First-principles data

[r2SCAN meta-GGA] tetragonal Rh3Fe3Mn2 (space group P-4m2): shear modulus G = 56 GPa, tensile modulus = 151 GPa
[DFT (PBEsol)] tetragonal Ga2Ru4NbTi (space group P4/mmm), (102)-oriented surface: γ_surf = 2.82 J m⁻²
[DFT (PBEsol)] MoBeSi (space group Fdd2), (110) surface: γ_surf = 2.34 J m⁻²
[r2SCAN meta-GGA] CaTe2 (space group Pa-3): shear modulus G = 12 GPa, tensile modulus = 33 GPa
[r2SCAN meta-GGA] tetragonal NbHfN2 (space group I41/amd): V/N = 11.2 Å^3/atom
[r2SCAN meta-GGA] Ti2O3F2 (space group C2/c): density = 3.90 g/cm^3, signed distance to the hull of all other phases (positive above) = 8 meV atom⁻¹, cohesive energy = 6.25 eV per atom
[r²SCAN+rVV10] chalcopyrite In0.5Ga0.5Sb, (116)-oriented surface: γ_surf = 0.68 J m⁻²
[HSE06 hybrid DFT] triclinic MgAl14O30N2H6 (space group P-1): calculated smallest direct band-gap energy Eg,dir = 2.63 eV
[r2SCAN meta-GGA] Ti3BeB5 (space group Amm2): bulk modulus B = 234 GPa
[r²SCAN+rVV10] hexagonal ScS (space group P63/mmc), (10-10)-oriented surface: workfunction = 3.69 eV
[TASK] trigonal SnSrBaS3 (space group P3m1): calculated TASK lowest direct band gap minus fundamental band gap = 0.00 eV
[HSE06 hybrid DFT] trigonal Al2KGeAs (space group P3m1): calculated smallest direct band-gap energy Eg,dir = 0.72 eV